{"formula": "Al4MoPt2", "sg": "R-3m", "xc": "GGA-PBEsol", "θD from the mean sound velocity [K]": 380.6}
{"formula": "AsBa2H", "sg": "P4/nmm", "xc": "r²SCAN", "θD from the mean sound velocity [K]": 207.5}